Simulation summary

At the r2SCAN+rVV10 level, the reaction O-H* + Cu(dmap)2 → O-Cu(dmap)* + Hdmap (Cu(dmap)2 = bis(1-dimethylamino-2-propoxo)copper) at a full inhibitor layer of (dimethylamino)trimethylsilane (bound by SiMe3(NMe2) + H* → SiC3H9* + C2H7N; 2.8 per nm²), less one molecule per cell, on amorphous SiO₂ surface with an OH density of 4.1 nm⁻² (A = 1.45 nm² per cell) (remark: not checked against measurements; an unconfirmed saddle; one patch of a glass that a learned potential made; the slab has a lower form) shows an energy of the transition state with respect to the separated reactants of -0.23 eV and an activation energy from the adsorbed state of 0.88 eV.

At the rev-vdW-DF2//r2SCAN+rVV10 level, the reaction Ru(acac)2(CO)2 → Ru(acac)(CO)2* + acac* (Ru(acac)2(CO)2 = bis(acetylacetonato)dicarbonylruthenium) on bare Pt(111) (1.67 nm² cell) (remark: r2SCAN+rVV10 missed its lab check on barriers; a higher saddle may lie on the way; its electronic state is in doubt; the adsorbed molecule has a nearly broken bond; the saddle may be that of another motion) shows an activation energy from the adsorbed state of 0.99 eV.

At the transition-state theory on HSE06-D3(BJ)//r2SCAN+rVV10 level, the reaction O-H* + Hf(OiPr)4 → O-Hf(OiPr)3* + iPrOH (Hf(OiPr)4 = tetraisopropoxohafnium) at a full inhibitor layer of bis(dimethylamino)dimethylsilane (bound by SiMe2(NMe2)2 + H* → SiC4H12N* + C2H7N; 1.7 per nm²), less one molecule per cell, on amorphous HfO₂ surface with an OH density of 6.7 nm⁻² (in-plane cell area 1.19 nm², pressure of the gas 10 Pa) (remark: not checked against measurements; one patch of a glass that a learned potential made; with estimated vibrations) shows a log10 of the back-reaction rate constant in s⁻¹ at 250 °C of 7.6, an Ea,des of the gaseous product at 250 °C (Arrhenius) of 0.58 eV, a log10(k_des/s⁻¹) of the gaseous product at 250 °C of 11.8 and a decadic logarithm of the reaction probability per incident molecule at 250 °C of 0.0.

According to transition-state theory on optB88-vdW//r2SCAN+rVV10, the reaction HfCl4 → HfCl3* + Cl* at a full inhibitor layer of phenylphosphonic acid (bound by PhPO3H2 → PC6H6O3* + ½ H2; 4.7 per nm²), less one molecule per cell, on clean (111) surface of copper (in-plane cell area 1.48 nm², pressure of the gas 10 Pa) (remark: not checked against measurements; from a constrained structure, not a true saddle; the inhibitors move aside, over an unknown barrier; the rate leaves out the wait in a deeper state, so may be far too fast; the top may be a constrained point on the way into the layer; with estimated vibrations) has a log10(net TOF / s⁻¹) at 150 °C, without competing reactions of 2.0, a log10(net TOF / s⁻¹) at 250 °C, without competing reactions of 1.5 and a log10(net TOF / s⁻¹) at 350 °C, without competing reactions of 1.2.

According to optB88-vdW//r2SCAN+rVV10, the reaction HfCp(NMe2)3 → Hf(C5H5)(NMe2)2* + NMe2* (HfCp(NMe2)3 = (cyclopentadienyl)tris(dimethylamido)hafnium) on native oxide of Co metal (wurtzite CoO(0001) model, 5.7 bridging OH groups per nm²) (A = 1.40 nm² per cell) (remark: r2SCAN+rVV10 missed its lab check on barriers; a lower path may exist; includes a rearrangement of the surface; this method nearly closes the oxide's gap) has an activation energy from the adsorbed state of 0.26 eV.

At the transition-state theory on r2SCAN+rVV10 level, the reaction SiCl4 → SiCl3* + Cl* on bare Si0.5Ge0.5(100), with buckled dimers (p(2×2)) (1.22 nm² cell, gas at 10 Pa) (remark: this method missed its lab check on sticking probabilities; a lower path may exist; one random arrangement of the alloy; the product may have a lower form; the saddle covers only part of the step) shows a log10(net TOF / s⁻¹) at 250 °C, without competing reactions of -0.1, a log10(net TOF / s⁻¹) at 350 °C, without competing reactions of 0.1 and a log10(net TOF / s⁻¹) at 450 °C, without competing reactions of 0.1.

According to transition-state theory on rev-vdW-DF2//r2SCAN+rVV10, the reaction AlMe2(OiPr) → AlC4H10O* + CH3* (AlMe2(OiPr) = isopropoxodimethylaluminium) at a full inhibitor layer of aniline (bound by aniline → C6H6N* + ½ H2; 2.7 per nm²) on clean (110) surface of tungsten (in-plane cell area 1.48 nm², pressure of the gas 10 Pa) (remark: not checked against measurements; an unconfirmed saddle; the inhibitors move aside, over an unknown barrier; the top may be a constrained point on the way into the layer; with estimated vibrations) has a log10 k_fwd (k_fwd in s⁻¹, adsorbed reactant) at 250 °C of 1.8.

At the r2SCAN+rVV10 level, the reaction [C6H5O3P]H* + MoCl5 → [C6H5O3P]MoCl4* + HCl at a full inhibitor layer of phenylphosphonic acid (bound by PhPO3H2 → PC6H6O3* + ½ H2; 4.5 per nm²), less one molecule per cell, on clean TiN(100) (A = 1.78 nm² per cell) (remark: not checked against measurements; an unconfirmed saddle) shows an energy of the transition state with respect to the separated reactants of 0.02 eV.